Formula	Space group	System	Theory	Result
NaCl-type stannous telluride	-	(110) surface	r²SCAN+rVV10	surface formation energy 0.41 J/m2
LiTi4Ru6SnSb3	R3m	-	r²SCAN+rVV10	average volume per atom 15.9 Å^3/atom
TlBaCuO2	Pnma	-	r²SCAN+U	shear modulus 9 GPa; Young modulus 25 GPa
YMg5Al9C10	Cm	-	r²SCANh	net magnetic moment μ 0.00 μ_B/atom